Computed values

Ta3Ni8Al (space group R3m, #160) | PET-OMat-S (machine-learned potential) | lowest zone-center optical phonon frequency (negative if imaginary) 36.07 cm⁻¹
TiS2 (space group P-3m1) | PBE+D3(BJ) | lowest zone-center optical phonon frequency (negative if imaginary) 165.2 cm⁻¹
CuPt-ordered InP0.5As0.5, +3% biaxial strain in the (0001) plane, other dimensions held | PET-OMAD-S+D3(BJ) (machine-learned potential) | lowest zone-center optical phonon frequency (negative if imaginary) 48.85 cm⁻¹
RuAl2 (space group I4/mmm, #139), -1.5% uniaxial strain along [100], other dimensions held | MACE-MPA-0 (machine-learned potential) | lowest zone-center optical phonon frequency (negative if imaginary) 236.8 cm⁻¹